Q: What does G0W0@ωB97X-D3(BJ)//ωB97X-D3(BJ) give for gaseous AlH2(NMe3) (name: dihydrido(trimethylamine)aluminium) (remark: not checked against measurements)?
A: The binding energy of occupied level 13 (counted from the highest, with levels of like energy grouped) is 21.0 eV, the binding energy of occupied level 14 (counted from the highest, with levels of like energy grouped) is 24.0 eV and the binding energy of occupied level 15 (counted from the highest, with levels of like energy grouped) is 30.0 eV.